CsRu2P2 (I4/mmm) by LAK → density of electronic states g(E) within roughly 0.4 eV on either side of the Fermi level 0.434 states/eV per atom
Ag1 Sr2 Zn1 (No. 123), neutral Ag vacancy, 32-atom cell by HSE → density of electronic states g(E) within roughly 0.4 eV on either side of the Fermi level 0.654 states/eV per atom